## Si(001)-2×1 with H termination, neutral N atom on Si's site, in-plane supercell area of 2.36 nm²
r²SCAN+rVV10 results
remark: includes a rearrangement of the surface; its k-points omit Γ, so the gap may be too wide
highest occupied level of the slab (with N in the top atomic layer, relative to vacuum): -3.82 eV
lowest unoccupied level of the slab (with N in the top atomic layer, relative to vacuum): -3.60 eV
highest occupied level of the slab (with N in the third atomic layer (between the dimer rows), relative to vacuum): -5.02 eV
lowest unoccupied level of the slab (with N in the third atomic layer (between the dimer rows), relative to vacuum): -4.03 eV